First-principles data

Compound & Space group & Case & Functional & Result & observed \\
\hline
Te & P41, #76 & - & rev-vdW-DF2 & density 6.321 g/cm³; mean distance to the nearest neighbour 2.860 Å; lattice constant c 7.256 Å; mean distance from the Te site to its 2 nearest neighbours 2.860 Å & Te (hexagonal-rhombohedral, P3121): density = 6.24 g/cm³ (293 K) \\
RhNiZnGa intermetallic & F-43m, #216 & +1.2% biaxial strain parallel to (110) & r2SCAN & density 9.636 g/cm³; mean distance to the nearest neighbour 2.526 Å; shortest distance from Zn to its first shell of neighbours 2.528 Å; longest distance from Zn to its first shell of neighbours 2.575 Å; strain normal to the (110) plane -1.228 % & - \\
CeYCu4In2 intermetallic & P4/mmm, #123 & - & PBEsol & density 8.263 g/cm³; mean distance to the nearest neighbour 2.853 Å; lattice constant a 4.663 Å; lattice constant c 6.588 Å; mean distance from the Cu site to its 14 nearest neighbours 3.044 Å & - \\
CaAgAsS4 & I-4, #82 & I-4 site ordering, fraction of unlike pairs = 78% & HSE06 & density 3.069 g/cm³; mean distance to the nearest neighbour 2.307 Å; lattice constant a 6.646 Å; lattice constant c 25.80 Å & - \\
Cd4N2Se & Cmcm, #63 & - & r2SCAN & density 7.639 g/cm³; mean distance to the nearest neighbour 2.383 Å; lattice constant a 3.565 Å; lattice constant b 11.76 Å; lattice constant c 11.54 Å; mean distance from the Cd site to its first shell of neighbours 2.379 Å & - \\
ZnIn5 intermetallic & Cmmm, #65 & - & r2SCAN & density 7.279 g/cm³; mean distance to the nearest neighbour 3.182 Å; lattice constant a 4.506 Å; lattice constant b 14.41 Å; lattice constant c 4.493 Å; mean distance from the Zn site to its 12 nearest neighbours 3.209 Å & - \\
Ga2AlN3 & C222 & - & HSE06 & density 5.228 g/cm³; mean distance to the nearest neighbour 1.910 Å; lattice constant a 4.454 Å; lattice constant b 13.36 Å; lattice constant c 4.450 Å & - \\
ZnSi5 & Cmmm & - & r2SCAN & density 3.924 g/cm³; mean distance to the nearest neighbour 2.609 Å; lattice constant a 3.449 Å; lattice constant b 12.51 Å; lattice constant c 4.039 Å; mean distance from the Si site to its 12 nearest neighbours 2.756 Å & - \\
HfSi3Se8 & C2/m & - & r2SCAN & density 5.650 g/cm³; mean distance to the nearest neighbour 2.448 Å; lattice constant a 12.45 Å; lattice constant b 7.305 Å; lattice constant c 5.782 Å; β of the conventional cell 90.85 ° & - \\
SnV2Te4 (tin vanadium telluride) & C2/m, #12 & - & PBEsol & density 7.090 g/cm³; mean distance to the nearest neighbour 2.741 Å; lattice constant a 15.88 Å; lattice constant b 3.574 Å; lattice constant c 6.285 Å; β of the conventional cell 106.3 ° & - \\
CaGeF6 & P-31c & - & r2SCAN & density 3.441 g/cm³; mean distance to the nearest neighbour 1.865 Å; lattice constant a 5.116 Å; lattice constant c 9.655 Å; mean distance from the Ca site to its 6 nearest neighbours 2.271 Å & - \\
Cd3SnSeTe3 & R3m, #160 & - & PBEsol & density 7.142 g/cm³; mean distance to the nearest neighbour 2.956 Å; lattice constant a 4.238 Å; lattice constant c 41.14 Å; mean distance from the Cd site to its 6 nearest neighbours 2.976 Å & - \\
La2In2Ge (lanthanum indium germanide) & Cmcm, #63 & - & r2SCAN & density 6.699 g/cm³; mean distance to the nearest neighbour 2.967 Å; lattice constant a 4.254 Å; lattice constant b 28.31 Å; lattice constant c 4.776 Å; mean distance from the In site to its 3 nearest neighbours 2.764 Å & - \\
GeIn4STe6 & P-3m1, #164 & - & r2SCAN+rVV10 & density 6.241 g/cm³; mean distance to the nearest neighbour 2.882 Å; lattice constant a 4.186 Å; lattice constant c 23.31 Å; mean distance from the In site to its 6 nearest neighbours 2.953 Å & - \\
marcasite IrN2 & - & - & r2SCAN & density 13.20 g/cm³; mean distance to the nearest neighbour 1.610 Å; lattice constant a 4.069 Å; lattice constant b 4.910 Å; lattice constant c 2.774 Å; mean distance from the Ir site to its 6 nearest neighbours 2.091 Å & - \\
Cr2TaNbC4 (chromium tantalum niobium carbide) & Cmmm, #65 & - & r2SCAN & density 8.512 g/cm³; mean distance to the nearest neighbour 2.165 Å & - \\
La2NiAlO6 (lanthanum nickel aluminum oxide) & R-3, #148 & AFM, alternating (0001) planes & r2SCAN & density 6.861 g/cm³; mean distance to the nearest neighbour 2.018 Å & - \\
Ca2ZrO4 (calcium zirconium oxide) & I4/mmm, #139 & - & r2SCAN & density 3.870 g/cm³; mean distance to the nearest neighbour 2.095 Å; lattice constant a 4.086 Å; lattice constant c 12.10 Å; mean distance from the Zr site to its 6 nearest neighbours 2.058 Å & - \\
TiBi intermetallic & P63/mmc, #194 & initialized in the P63/mmc phase & r2SCAN & density 9.043 g/cm³; mean distance to the nearest neighbour 2.855 Å; lattice constant a 4.103 Å; lattice constant c 12.94 Å; shortest distance from Bi to another atom 2.842 Å & - \\
InHBrI & P3m1 & - & r2SCAN+D3(BJ) & density 5.771 g/cm³; mean distance to the nearest neighbour 2.589 Å; lattice constant a 3.766 Å; lattice constant c 30.23 Å; mean distance from the In site to its 3 nearest neighbours 2.175 Å & - \\
Sn2Re2S3Te5 & P3m1 & - & rVV10 & density 7.123 g/cm³; mean distance to the nearest neighbour 2.852 Å; lattice constant a 3.460 Å; lattice constant c 30.23 Å; mean distance from the Sn site to its 6 nearest neighbours 3.195 Å & - \\
PtAg3Au3In5 intermetallic & P3m1, #156 & - & r2SCAN & density 10.75 g/cm³; mean distance to the nearest neighbour 2.844 Å; mean distance from the Pt site to its 15 nearest neighbours 3.232 Å & - \\
SrMgPd2Cd intermetallic & I-4m2, #119 & - & r2SCAN & density 6.497 g/cm³; mean distance to the nearest neighbour 2.821 Å; lattice constant a 4.311 Å; lattice constant c 12.03 Å; mean distance from the Cd site to its 4 nearest neighbours 2.731 Å & - \\
In2CuGeO5 & P3m1 & - & r2SCAN+rVV10 & density 6.732 g/cm³; mean distance to the nearest neighbour 2.126 Å; lattice constant a 3.294 Å; lattice constant c 11.70 Å; mean distance from the In site to its 3 nearest neighbours 2.062 Å & - \\